{"formula": "manganese disulfide", "sg": "#227", "case": "+1.5% uniaxial strain along [111], other dimensions held", "xc": "MACE-MPA-0 (machine-learned potential)", "E_strained − E_unstrained [meV per atom]": 1.197, "uniaxial normal stress (compression negative) [GPa]": 1.329}
{"formula": "BAlP2", "sg": "P-4m2", "xc": "DFT (LDA)", "bulk modulus K [GPa]": 118}
{"formula": "iron monoboride", "sg": "#62", "case": "-2.4% uniaxial strain along [010]", "xc": "DFT-PBEsol", "theoretical bandgap [eV]": 0.0, "experimental value": "unstrained FeB (Pnma): band gap 0 eV (a metal, no gap)"}
{"formula": "Ga5AlAs6", "sg": "#8", "case": "-1% biaxial strain in the (001) plane", "xc": "DFT-r2SCAN", "unit cell dimension a [angstrom]": 14.73, "b-axis lattice constant [angstrom]": 3.958, "c-axis length [angstrom]": 9.614, "volumetric mass density [g/cm3]": 5.081, "average nearest-neighbor distance [angstrom]": 2.439, "distance from gallium to the closest atom in its first coordination shell [angstrom]": 2.436}
{"formula": "InGaNSb", "sg": "Pmc21", "case": "-1% uniaxial strain along [001]", "xc": "DFT-r2SCAN", "volume per atom [Å3/atom]": 21}
{"formula": "simple cubic Bi", "sg": "Pm-3m", "xc": "PW91", "mean density of states in a window of roughly ±0.2 eV centred on EF [states/eV per atom]": 0.533, "mean Fermi speed [10⁵ m/s]": 17.63}
{"formula": "Sr2ScTaO6", "sg": "#15", "xc": "MACE-MPA-0 (machine-learned potential)", "remark": "without LO-TO splitting", "highest optical phonon frequency at Γ [cm^-1]": 790}
{"formula": "CdZn2S2Se", "sg": "#156", "xc": "mBJ", "conduction-band effective mass [m₀]": 0.23}
{"formula": "Ir2Ag2AlAs", "sg": "P4mm", "xc": "DFT-PBE", "remark": "doubtful: it includes the strain energy of another functional's geometry", "formation enthalpy [eV atom⁻¹]": -0.2}
{"formula": "Gd6Hf3W4Fe", "sg": "#194", "xc": "PBE+U", "maximum local spin moment [μ_B]": 6.990}
{"formula": "Ga2AlN3", "sg": "P3m1", "case": "+1.5% biaxial strain in the (0001) plane", "xc": "DFT-PBEsol", "conduction-band effective mass [m₀]": 0.21}
{"formula": "HfTiV2O8", "sg": "#44", "xc": "DFT-PBE", "net magnetic moment μ [μB per atom]": 0.2}